Task: estimate the PET-OMAD-S (machine-learned potential) result for YAu2Al3 (space group P6/mmm) (remark: without LO-TO splitting).
Answer: top optical phonon 421 cm⁻¹

Q: What does PBEsol give for Hf2TiGeO8 (space group C222) (remark: without LO-TO splitting)?
A: The top optical phonon is 839 cm⁻¹.

Q: What does PBEsol give for TaNb<sub>2</sub>Mo<sub>3</sub> (space group Cmmm) (remark: without LO-TO splitting)?
A: The top optical phonon is 253 cm⁻¹.

Q: What does HSE06 give for LiHfPtIn (space group F-43m) (remark: without LO-TO splitting)?
A: The top optical phonon is 378 cm⁻¹.

Task: estimate the PET-OMAD-S (machine-learned potential) result for Cd5SSeTe3 (space group R3m) (+1.6% uniaxial strain along [0001]) (remark: without LO-TO splitting).
Answer: top optical phonon 262 cm⁻¹

Q: What does PET-OMat-S (machine-learned potential) give for CaCuIn<sub>2</sub> (space group Cmcm) (under an applied pressure of 2 GPa) (remark: without LO-TO splitting)?
A: The top optical phonon is 186 cm⁻¹.

Task: estimate the LDA result for AlSe (space group R-3m) (at the lattice parameters of AlTe) (remark: without LO-TO splitting).
Answer: top optical phonon 423 cm⁻¹

Q: What does r2SCAN give for Cs2K2Cd4AsP3 (space group Cm) (remark: without LO-TO splitting)?
A: The top optical phonon is 295 cm⁻¹.

Task: estimate the PBEsol result for In5GaAs2Sb4 (space group C2) (remark: without LO-TO splitting).
Answer: top optical phonon 214 cm⁻¹

Q: What does optPBE-vdW give for MgIr<sub>3</sub> (space group Imm2) (remark: without LO-TO splitting)?
A: The top optical phonon is 327 cm⁻¹.

Q: What does LDA give for Ag<sub>3</sub>Ga (space group Pm-3m) (+1.6% isotropic strain within the (111) plane) (remark: without LO-TO splitting)?
A: The top optical phonon is 177 cm⁻¹.

Task: estimate the MEAM (force field) result for L12 TiPd3 (space group Pm-3m) (-1% biaxial strain in the (001) plane) (remark: without LO-TO splitting).
Answer: top optical phonon 264 cm⁻¹